DFT results

At the DFT-r2SCAN level, Ru self-diffusion along the Σ7 (21-30)[0001] symmetric tilt grain boundary in hcp Ru (remark: this method missed its lab check) shows an energy barrier for ruthenium-vacancy migration parallel to [0001] of 1.17 eV, an energy barrier for ruthenium-vacancy migration parallel to [4-510] of 1.95 eV and a diffusion barrier of the Ru self-interstitial along [0001] of 0.74 eV.
At the RPBE level, Ru self-diffusion along the coincidence interface of Ru(0001) with β-Si3N4(0001) (matched at 25:3 surface cells, rotated by 30°, Si3N4 strained by 2.6% and 2.6%) (remark: the same calculation in r2SCAN missed its lab check; an idealized interface) shows an energy barrier for ruthenium-vacancy migration parallel to [2-1-10] of 1.84 eV and an energy barrier for ruthenium-vacancy migration parallel to [01-10] of 1.84 eV.
At the DFT-r2SCAN level, Ru self-diffusion along the coincidence interface of Ru(0001) with Ta-terminated WC-type TaN(0001) (matched at 16:13 surface cells, rotated by 13.9°, TaN strained by 2.2% and 2.2%) (remark: this method missed its lab check; an idealized interface) shows an energy barrier for ruthenium-vacancy migration parallel to [2-1-10] of 2.33 eV, an energy barrier for ruthenium-vacancy migration parallel to [01-10] of 2.33 eV, a diffusion barrier of the Ru self-interstitial along [2-1-10] of 1.38 eV and a diffusion barrier of the Ru self-interstitial along [01-10] of 1.38 eV.